First-principles data

When Cd4 In4 Ir1 Li3 Pd4 in Fm-3m is calculated with r2SCAN+rVV10, the V/N is 16.9 A^3/atom.

We ran r2SCAN+rVV10 on Li1 Sb1 Sr2 Te1 in P63/mmc and found that its V/N is 31.5 A^3/atom.